formula  system  functional  remark  ΔE (vs. P3m1 phase) [meV per atom]
2H-SiC  initial structure: wurtzite  revPBE  doubtful: it includes the strain energy of another functional's geometry  3.53